Calculated properties

compound & space group & system & theory & remark & result \\
\hline
monoclinic MgCd$_4$Se$_2$Te$_3$ & Cm, monoclinic & (010) slab, 6.7 Å film & HISS & - & theoretical direct gap E$_g$,dir 2.753 eV \\
trigonal H$_2$P$_2$ZrO$_6$ & P$\bar{3}$, trigonal & sheet, 2 layers & r²SCAN & - & hole eff. mass (directional harmonic avg.) 2.780 m0 \\
monoclinic MgV$_2$Cl$_6$ & C2/m, monoclinic & sheet, 2 layers & HSE12 & not the ground state & conduction-band effective mass 0.84 m0 \\
gray tin (tin) & - & Al at a substitutional site, 6.25% Al & OFR2 & - & DOS within ~0.4 eV of E$_F$ 0.203 states/eV per atom \\
monoclinic Bi$_2$Sb$_2$AsP$_3$ & Cm, monoclinic & - & r²SCAN & - & BiSbAs$_2$–BiSbP$_2$ mixing energy (Pm endmembers as reference) -0.205 meV atom⁻¹ \\
cubic ZrAuIn & F$\bar{4}$3m, cubic & - & r²SCAN & - & average volume per atom 22.5 Å3/atom \\
orthorhombic Ge$_2$Si & C222$_1$, orthorhombic & neutral Ge vacancy (site 1 of 3), 24-atom cell & r²SCAN & - & mean radial shift ⟨Δr⟩ of the defect's first neighbours (negative if inward) 0.005 Å; largest displacement of a host atom 0.737 Å \\
hexagonal Hf$_3$Ir$_2$RhAl$_3$ & P$\bar{6}$2m, hexagonal & (10$\bar{1}$0) slab, 6.2 Å film & r²SCAN+rVV10 & - & DOS within ~0.2 eV of E$_F$ 0.823 states/eV per atom \\
rhombohedral Sc$_5$N$_4$ & R$\bar{3}$m, rhombohedral & P dopant on a N site (site 1 of 2), 6.25% P & HSE12s & - & DOS within ~0.4 eV of E$_F$ 0.292 states/eV per atom \\
orthorhombic BaCuMnSe$_3$ & Cmcm, orthorhombic & (110) slab, 3.8 Å film & HSE & - & net magnetic moment μ 0.67 μB per atom \\
hexagonal Mg$_3$Pt$_2$PdGa$_3$ & P$\bar{6}$2m, hexagonal & - & HSE & doubtful: it includes the strain energy of another functional's geometry & formation energy from the elements -0.75 eV per atom \\
hexagonal TaW$_2$MoSe$_8$ & P$\bar{6}$m2, hexagonal & - & r²SCAN & - & DOS within ~0.4 eV of E$_F$ 0.206 states/eV per atom \\